tetragonal Zr3PdIn4 (No. 123); r2SCAN; modulus of rigidity (G) 52.2 GPa; elastic modulus 135 GPa; Poisson ratio 0.29; calculated density 8.37 g/cm^3; bulk modulus of elasticity 107 GPa; universal anisotropy index A^U 0.81